First-principles data

crystal	symmetry	case	functional	remark	result
monoclinic Ag4Al3	No. 8	(010) slab, slab thickness = 4.4 Å	DFT (PBEsol)	-	density of states within about 0.2 eV of the Fermi energy 0.443 states/eV per atom
orthorhombic AuAl	No. 62	(010) slab, slab thickness = 5.3 Å	DFT (PBEsol)	-	density of states within about 0.2 eV of the Fermi energy 0.304 states/eV per atom
monoclinic CuClI	No. 12	-	DFT-LDA	-	density of states within about 0.2 eV of the Fermi energy 0.474 states/eV per atom
Y2NiGe6	Amm2	(010) surface, 7.9 Å film	HSE06 hybrid DFT	doubtful	density of states within about 0.2 eV of the Fermi energy 0.328 states/eV per atom
trigonal Mn2Ga2Sn	No. 164	(0001) slab, slab thickness = 9.9 Å	optPBE-vdW	-	density of states within about 0.2 eV of the Fermi energy 0.859 states/eV per atom; spin polarisation of the electronic states near the Fermi level -46.81 %; maximum local spin moment 3.166 Bohr magnetons
tetragonal SrCo2Sb2	No. 139	(101) slab, slab thickness = 4.0 Å	DFT (PBEsol)	-	density of states within about 0.2 eV of the Fermi energy 1.020 states/eV per atom; spin polarisation of the electronic states near the Fermi level 10.97 %; maximum local spin moment 0.757 Bohr magnetons
GdPtSi	I41md	-	HISS	-	density of states within about 0.2 eV of the Fermi energy 0.428 states/eV per atom; spin polarisation of the electronic states near the Fermi level 4.65 %; maximum local spin moment 7.144 Bohr magnetons
tetragonal Ti8Zn	No. 139	(110) slab, slab thickness = 12.2 Å	r2SCAN meta-GGA	-	density of states within about 0.2 eV of the Fermi energy 1.663 states/eV per atom
monoclinic PtNiSb4	No. 10	-	DFT (PBEsol)	-	density of states within about 0.2 eV of the Fermi energy 0.360 states/eV per atom; shear modulus (VRH average) 46.91 GPa; Hill-averaged Young's modulus 122.7 GPa; Poisson's ratio (Voigt–Reuss–Hill average) 0.308; vL (polycrystal) 4.267 km s⁻¹; polycrystalline transverse sound velocity 2.247 km s⁻¹
tetragonal NiZnAl4	No. 141	(110) slab, slab thickness = 10.2 Å	BEEF-vdW	-	density of states within about 0.2 eV of the Fermi energy 0.418 states/eV per atom
NdRuAsO	P4/nmm	(100) surface, 4.0 Å film	PBEsol+SOC	doubtful: the cells may be in different spin or electronic states, so their differences needn't come from the stated change	density of states within about 0.2 eV of the Fermi energy 1.527 states/eV per atom; maximum magnitude of the site-projected orbital moment 1.817 Bohr magnetons
rhombohedral AuCu5Sn6	No. 148	(11-20) slab, slab thickness = 7.2 Å	DFT (PBEsol)	doubtful	density of states within about 0.2 eV of the Fermi energy 0.591 states/eV per atom